Simulation summary

compound, system, method, remark, result
monoclinic HfO2, "Rh interstitial, charge +1, atom: O with 1 Rh at 2.04 Å and 3 Hf at 2.10 to 2.21 Å, 2.0 Å from the defect", DFT (r2SCAN), -, ground-state Bader charge of O -1.23 e; change in O Bader charge relative to the perfect crystal 0.06 e
the gas-phase protolysis WO2Cl2 + HI → WO2ClI + HCl, -, PW6B95-D3(BJ)//ωB97X-D3(BJ), the same calculation in ωB97M-V missed its lab check on activation energies, ΔH‡(298 K) relative to separated reactants on the singlet surface 55.7 kJ/mol
neutral In atom interacting with a neutral Os atom in vacuum, "lowest state found, head-on (180° c.m. scattering), c.m. energies", scalar-relativistic LDA, not checked against measurements, minimum approach distance at an energy of 300 eV 0.984 Å; minimum approach distance at an energy of 1000 eV 0.743 Å; minimum approach distance at an energy of 3000 eV 0.548 Å
pristine Cu(111), "F atom (bonded to Hf, and to Cu of the surface; one of 2 alike) of intact adsorbed HfF4, adsorbed at a surface density of 1.14 × 10¹⁴ per cm²", r2SCAN ΔSCF on r2SCAN+rVV10 geometries, not checked against measurements, "F 1s BE shift (after adding the work function of the surface without adsorbates, reference: F attached to Hf in HfF4 vapor) -3.61 eV; F 1s CLS in the initial-state approximation, relative to F bonded to Hf in gas-phase HfF4, after addition of the adsorbate-free slab's work function -0.63 eV; F 1s BE shift due to final-state effects, referenced to F bound to Hf in HfF4 vapor (WF of the adsorbate-free surface added to the BE) -2.98 eV"
hydrolysis of Si(OH)F2–OSiH3 (a cluster mimicking SiO2) at the Si–O bond promoted by HF(aq), "extra explicit waters: 3, etchant: 1 M, mechanism: associative", PBE0-D3(BJ)/SMD//B3LYP-D4, this method missed its lab check, Gibbs energy of activation at 25 °C taken as the largest increase from the reactants or any preceding minimum 53.4 kJ/mol; log10 of the per-bond transition state theory rate in s⁻¹ at 25 °C in 1 M etchant 3.4
neutral Fe atom interacting with a neutral In atom in vacuum, "spin-polarized (unrestricted), lowest state found", scalar-relativistic MP2, unlike r2SCAN's, net number of unpaired electrons at 0.9 Å 5
"SiO2(101) (α-cristobalite, single SiOH: 4.9 nm⁻²)", "surface O atom (bonded to Si, and to Si of the adsorbate; level with the adsorbate-free surface's top heavy atom) beside the adsorbed product of the step O-H* + SiH2(NEt2)2 → O-SiH2(NEt2)* + HNEt2, adsorbed at a surface density of 0.61 × 10¹⁴ per cm²", r2SCAN ΔSCF on r2SCAN+rVV10 geometries, "its lab check passed, but had no case like this; the product may have lower forms", oxygen 1s ionisation energy referred to the adsorbate-free surface's vacuum level after calibration against a single measured line 537.95 eV; O 1s core-level shift with respect to the substrate line -0.02 eV; initial-state component of the O 1s binding energy shift with respect to the substrate line 0.00 eV; final-state component of the O 1s CLS (referenced to the substrate line) -0.02 eV
amorphous InGaZnO4 of low density (5.53 g/cm³), "O atom (neighbours Ga at 1.87 Å (which has 4 O), Zn at 2.01 Å (4 O), In at 2.20 Å (5 O); 3.89 Å from the defect) at an O vacancy holding one H (charge -1; as H on metal; the missing O was bonded to 3 In and 1 Ga; nearest metals Ga at 2.0 Å, In at 2.2 Å, In at 2.3 Å, In at 2.7 Å and In at 3.0 Å)", LAK on r2SCAN geometries, "such values missed their lab check; a learned potential made the glass; metals trap two of the electrons, and in HSE06 such forms are almost never as stable as charge +1", ¹⁷O NMR quadrupolar coupling parameter C_Q 3.69 MHz; quadrupole asymmetry parameter η 0.12
amorphous In-Ga oxide (In:Ga = 3:1), "O atom (neighbours Ga at 1.93 Å (which has 5 O), In at 2.08 Å (4 O), In at 2.24 Å (6 O), In at 2.30 Å (5 O); 2.91 Å from the defect) at an O vacancy (charge +1; the missing O was bonded to 3 In; nearest metals In at 2.1 Å, In at 2.3 Å, In at 2.4 Å, In at 2.8 Å and Ga at 3.7 Å)", DFT (r2SCAN), a learned potential made the glass; it may ionize in a larger cell; this form is never the stable one in HSE06, Ns↑ − Ns↓ in the atom's PAW sphere 0.007 electrons; p-electron spin moment of the atom within its PAW sphere 0.056 electrons
amorphous In-Ga-Zn oxide (In:Ga:Zn = 1:4:1), "Ga atom (bonded to 4 O; 3.71 Å from the defect) at interstitial H (charge -1; as a hydroxyl; nearest metals Ga at 2.6 Å, In at 2.7 Å, In at 2.8 Å, In at 2.9 Å and Zn at 2.9 Å)", DFT (r2SCAN), "not checked against measurements; a learned potential made the glass; metals trap two of the electrons, and in HSE06 such forms are almost never as stable as charge +1; includes a lasting rearrangement of the glass; without the cell's charged background, about 0.2 eV higher per unit of positive charge; with the core hole its sign may differ", "initial-state Ga 1s binding energy relative to the average for gallium in the defect-free film -0.11 eV; ΔEB(Ga 1s, initial state) with respect to the same site in the defect-free cell 0.16 eV"
Ge–O bond cleavage in GeF3-OGe(OH)3 (a cluster model of GeO2) by HCl in aqueous solution, "3 more waters included explicitly, 1 mol dm⁻³ etchant with its components already associated, proceeds associatively", r2SCAN-D4/SMD//B3LYP-D4, this method missed its lab check, "Gibbs free energy of association of the separated reactants into the reactant complex at 25 °C 5.0 kJ/mol; relative Gibbs energy of intermediate 1 (adduct, 25 °C, separated reactants = 0) -15.0 kJ/mol; ΔG‡(TS2) with respect to the separated reactants for Ge–Cl bond formation at 25 °C -5.9 kJ/mol; ΔG(separated reactants → adduct Int2) at 25 °C -39.1 kJ/mol; ΔG(INT3, adduct) vs. separated reactants at 25 °C -44.3 kJ/mol; ΔG(isolated reactants → H-transfer TS4) at 25 °C -32.9 kJ/mol"
gaseous NiCl2(cod), "cod: 1,5-cyclooctadiene", r2SCAN-D4//PBE0-D3(BJ), a ground state's spin is unsure, "singlet–triplet splitting, ES − ET 11.1 kJ/mol"
"La-doped layered hexagonal GaN (16.7% of cation sites, layers held flat)", "epitaxially strained to the (0001) plane of the wurtzite phase at +1% biaxial strain, single Ga40La8N48 SQS", HSE06 on r2SCAN+rVV10 geometries, not checked against measurements, energy relative to the wurtzite film 421.0 meV per formula unit
the gas-phase reaction CH2CHNCH2 → CH2CH + CH2N, -, r2SCAN+rVV10//PBE0-D3(BJ), not checked against measurements, molar enthalpy of reaction at 298 K 343.8 kJ/mol
gaseous Ti(CF3)(OMe)3, name: trimethoxo(trifluoromethyl)titanium, r2SCAN-D4//ωB97X-D3(BJ), not checked against measurements, vertical ionisation energy (VIE) 9.31 eV; adiabatic IE 8.54 eV; EA_v -0.03 eV; EA (adiabatic) 0.72 eV; vertical detachment energy (VDE) of the anion 1.46 eV
adsorbed IrCl(CO)3 on Al/Ir-terminated IrAl(110), -, rev-vdW-DF2, "this method missed its lab check; some starts fell apart, so it may be short-lived", "adsorption energy, with more negative values meaning stronger binding -3.05 eV; formation energy w.r.t. Ir(s) + CH4(g) + H2O(g) + HCl(g) + H2(g) 3.27 eV"